Simulation summary

MoSi2 (I4/mmm, tetragonal), Si_i defect
functional: r2SCAN
remark: not checked against measurements; a lower path may exist
migration volume along c: 7.6 Å³
Vineyard prefactor of the jump rate, c-axis hop: 6.0 THz
modulus of the saddle-point imaginary phonon frequency for c-axis migration: 4.3 THz

AlSc (Pm-3m, cubic), Al_i defect
functional: r2SCAN
remark: not checked against measurements
migration activation volume: -1.4 Å³
ν0 (Vineyard): 27 THz